Simulation summary

* Ti₃MoAl₂ (P-3m1), -0.75% uniaxial strain along [0001]: r²SCAN atomic volume 15.9 Å³ per atom